First-principles data

At the r2SCAN meta-GGA level, As$_{3}$PTa$_{2}$ in C2/m, #12 shows a unit-cell parameter a of 9.270 Å, a unit-cell parameter b of 3.398 Å and a cell length c of 13.41 Å.
At the DFT-LDA level, the (11$\bar{2}$0) facet of Cd$_{2}$STe$_{4}$Zn$_{3}$ in R3m, #160 (4.3 Å film) shows a CBM depth below vacuum of 3.39 eV.
According to PBEsol+D3(BJ), AgBa$_{2}$O$_{6}$Sb in I4/m, #87 has an elastic constant C$_{44}$ of 24.02 GPa, an isotropic Poisson ratio (VRH) of 0.357, a speed of sound (longitudinal, polycrystalline) of 4.984 km/s, an isotropic aggregate V$_{S}$ of 2.348 km/s and a Debye temperature (elastic) of 324.4 K.
At the r2SCAN+SOC level, titanium substituting for scandium in Al$_{8}$CoSc$_{2}$ in P4/mmm, #123 (1 in 8) shows a ΔE$_{sub}$ of 0.35 eV.
According to HSE06 hybrid DFT, the (10$\bar{1}$0) facet of Al$_{2}$Cu$_{3}$Ti in P6$_{3}$/mmc, #194 (7.1 Å film) has a computed VBM–CBM gap of 0.00 eV.
At the MACE-MPA-0+D3(BJ) (machine-learned potential) level, a neutral vacancy on the hydrogen sublattice (site 2 of 2) in H$_{2}$HfTe in R3m, #160 (64-atom cell, from the pure elements) shows an energy of formation of 0.59 eV.
At the HISS level, an isolated sheet of rhodium tribromide (RhBr$_{3}$) in C2/m, #12 (3 layers) shows an electron effective mass m* of 2.60 m_0.
At the r2SCAN+SOC level, bismuth substituting for tin in Sc$_{5}$Sn$_{3}$ in P6$_{3}$/mcm, #193 (1 in 12) (remark: doubtful: it includes the strain energy of another functional's geometry) shows a ΔE$_{sub}$ of 0.18 eV.
According to r2SCAN meta-GGA, the (001) facet of orthorhombic CoEuO$_{3}$ (10.5 Å film) has a vacuum work function of 5.30 eV.
At the DFT (PBEsol) level, neutral interstitial oxygen in C$_{3}$Ta$_{4}$V$_{2}$ in P3m1, #156 (36-atom cell) shows a mean density of states in a window of roughly ±0.4 eV centred on E$_{F}$ of 0.450 states/eV per atom.
According to HSE06 hybrid DFT, the (110) facet of calcium squarate (CaC$_{4}$O$_{4}$) in I4$_{1}$/amd, #141 (4.9 Å film) has a surface energy σ of 0.34 J m-2.
According to r2SCAN meta-GGA, a neutral vacancy on the tin sublattice (site 2 of 2) in Pt$_{12}$ScSn$_{3}$ in P4/mmm, #123 (32-atom cell) has a mean outward relaxation of the nearest neighbours around the defect of -0.064 Å and a displacement d$_{max}$ of the most displaced host atom of 0.154 Å.